SiICH3* → SiCH3* + I* on the Si-terminated Mo5Si3(110) surface by rev-vdW-DF2 → Si-I bond length in the transition state (breaking bond) 2.81 angstrom, ν_imag of the transition state (magnitude, slab frozen) 47 cm-1, net adsorbate charge at the transition state from Bader analysis -0.20 e, ΔE_ZPE‡ for the forward reaction -0.01 eV